Simulation summary

CdHgSe2 (P3m1), 4 + 4 superlattice; PET-OMAD-S (machine-learned potential); volume per atom 28.5 Å³/atom